According to HSE12s, SnPb5SiC in I-4 (remark: doubtful: the cell and its end members may not have kept one structure) has an enthalpy of mixing ΔH_mix from the I4̄ end members SnPb₅Si₂ and SnPb₅C₂ of 10.30 meV per atom.

At the DFT-r2SCAN level, GeLiP in P3m1 shows a harmonic average of the effective mass of holes over crystal directions of 0.524 m₀.